DFT results

| formula | system | functional | remark | segregation energy from a substitutional site in bulk W (negative if bound) (most stable site) [eV] |
|---|---|---|---|---|
| F segregated at the Σ5 (210)[001] symmetric tilt grain boundary in bcc W | one solute atom per 0.90 nm² | r2SCAN | this method missed its lab check | -3.45 |